DFT results

gas-phase dissociative ionization e⁻ + SiH3(CH2Ph) → SiH2(CH2Ph) + H⁺ + 2 e⁻ by B2GP-PLYP-D3(BJ)//ωB97X-D3(BJ) (remark: not checked against measurements) -> thermodynamic threshold (T = 0 K) 17.41 eV
ionizing collision of an electron with a free CrI₂ molecule producing CrI + I⁺ + 2e by r2SCAN-D4//ωB97X-D3(BJ) (remark: not checked against measurements; includes a large, rough spin-orbit shift) -> thermodynamic threshold (T = 0 K) 12.92 eV
gas-phase ion-pair formation e⁻ + AsPhCl2 → AsCl2⁻ + Ph⁺ + e⁻ by r2SCAN-D4//ωB97X-D3(BJ) (remark: not checked against measurements; a ground state's spin is unsure) -> thermodynamic threshold (T = 0 K) 9.48 eV
gas-phase dissociative ionization e⁻ + MoCl4(NCMe) → MoCl3(NCMe)⁺ + Cl + 2 e⁻, NCMe: acetonitrile by B2GP-PLYP-D3(BJ)//ωB97X-D3(BJ) (remark: not checked against measurements) -> thermodynamic threshold (T = 0 K) 10.38 eV
gas-phase dissociative electron attachment e⁻ + MoCp(NH2)2 → MoCp(NH2) + NH2⁻ by B2GP-PLYP-D3(BJ)//ωB97X-D3(BJ) (remark: not checked against measurements; a ground state's spin is unsure) -> thermodynamic threshold (T = 0 K) 2.45 eV
the gas-phase dissociative ionization e⁻ + Si(CH2SiMe3)F3 → Si(CH2SiMe3)F2 + F⁺ + 2 e⁻ by ωB97M-V//ωB97X-D3(BJ) (remark: not checked against measurements) -> thermodynamic threshold (T = 0 K) 24.49 eV
the gas-phase ion-pair formation e⁻ + SiH2(thf) → SiH2⁻ + THF⁺ + e⁻, thf: tetrahydrofuran by PBE0-D3(BJ)//ωB97X-D3(BJ) (remark: not checked against measurements) -> thermodynamic threshold (T = 0 K) 8.81 eV
gas-phase dissociative ionization e⁻ + BMeBr2 → BBr2⁺ + CH3 + 2 e⁻ by B2GP-PLYP-D3(BJ)//ωB97X-D3(BJ) (remark: not checked against measurements) -> thermodynamic threshold (T = 0 K) 11.46 eV
the gas-phase dissociative ionization e⁻ + SiMe3(CH2Ph) → SiMe2(CH2Ph) + CH3⁺ + 2 e⁻ by r2SCAN-D4//ωB97X-D3(BJ) (remark: not checked against measurements) -> thermodynamic threshold (T = 0 K) 13.75 eV
gas-phase dissociative ionization e⁻ + CuCp(thf) → CuCp + THF⁺ + 2 e⁻, thf: tetrahydrofuran by B2GP-PLYP-D3(BJ)//ωB97X-D3(BJ) (remark: not checked against measurements) -> thermodynamic threshold (T = 0 K) 10.50 eV
the gas-phase ion-pair formation e⁻ + CrO2Br2 → CrO2Br⁺ + Br⁻ + e⁻ by CCSD(T)//ωB97X-D3(BJ) (remark: not checked against measurements; some of this molecule's thresholds have a large triples correction; a ground state's spin is unsure) -> thermodynamic threshold (T = 0 K) 9.47 eV
reaction InH₃(g) + e⁻ → InH₂⁺(g) + H⁻(g) + e⁻ by B2GP-PLYP-D3(BJ)//ωB97X-D3(BJ) (remark: not checked against measurements) -> thermodynamic threshold (T = 0 K) 9.09 eV
the gas-phase dissociative electron attachment e⁻ + POI2 → PI2 + O⁻ by r2SCAN-D4//ωB97X-D3(BJ) (remark: not checked against measurements) -> thermodynamic threshold (T = 0 K) 3.55 eV
the gas-phase dissociative ionization e⁻ + RuBr2(CO) → RuBr(CO) + Br⁺ + 2 e⁻ by r2SCAN-D4//ωB97X-D3(BJ) (remark: not checked against measurements; a ground state's spin is unsure) -> thermodynamic threshold (T = 0 K) 15.01 eV
electron-induced cleavage of a free H₃PO₄ molecule into neutral PO(OH)₂, the OH⁺ fragment ion and 2 outgoing electrons, parent molecule: phosphoric acid by PBE0-D3(BJ)//ωB97X-D3(BJ) (remark: not checked against measurements) -> thermodynamic threshold (T = 0 K) 17.93 eV
the gas-phase ion-pair formation e⁻ + WSCl2 → WCl2⁺ + S⁻ + e⁻ by PBE0-D3(BJ)//ωB97X-D3(BJ) (remark: not checked against measurements; a ground state's spin is unsure) -> thermodynamic threshold (T = 0 K) 11.46 eV
gas-phase ion-pair formation e⁻ + InMe2(SiMe3) → InMe2⁻ + SiMe3⁺ + e⁻ by r2SCAN-D4//ωB97X-D3(BJ) (remark: not checked against measurements) -> thermodynamic threshold (T = 0 K) 7.53 eV
the gas-phase dissociative ionization e⁻ + SiF3(NMe2) → SiF3 + NMe2⁺ + 2 e⁻ by ωB97M-V//ωB97X-D3(BJ) (remark: not checked against measurements; a ground state's spin is unsure; the ion is taken intact, though it has a lower isomer) -> thermodynamic threshold (T = 0 K) 13.40 eV
gas-phase reaction e + TiCl → Ti⁺ + Cl + 2e by r2SCAN-D4//ωB97X-D3(BJ) (remark: not checked against measurements) -> thermodynamic threshold (T = 0 K) 11.27 eV
the gas-phase dissociative ionization e⁻ + GaMe2(CF3) → GaMe2⁺ + CF3 + 2 e⁻ by B2GP-PLYP-D3(BJ)//ωB97X-D3(BJ) (remark: not checked against measurements) -> thermodynamic threshold (T = 0 K) 9.13 eV
gas-phase dissociative ionization e⁻ + GaCl2(NMe3) → GaCl(NMe3)⁺ + Cl + 2 e⁻ by PBE0-D3(BJ)//ωB97X-D3(BJ) (remark: not checked against measurements) -> thermodynamic threshold (T = 0 K) 10.29 eV
gas-phase dissociative ionization e⁻ + Zn(dmae)2 → Zn(dmae) + dmae⁺ (rearranged) + 2 e⁻, dmae: 2-dimethylaminoethoxo by r2SCAN-D4//ωB97X-D3(BJ) (remark: not checked against measurements) -> thermodynamic threshold (T = 0 K) 9.08 eV
gas-phase dissociative ionization e⁻ + PH(NMe2) → PH⁺ + NMe2 + 2 e⁻ by r2SCAN-D4//ωB97X-D3(BJ) (remark: not checked against measurements) -> thermodynamic threshold (T = 0 K) 13.13 eV
the gas-phase dissociative ionization e⁻ + CHF2I → CF2I + H⁺ + 2 e⁻ by B2GP-PLYP-D3(BJ)//ωB97X-D3(BJ) (remark: this method's mean absolute error is over its lab check's limit) -> thermodynamic threshold (T = 0 K) 17.66 eV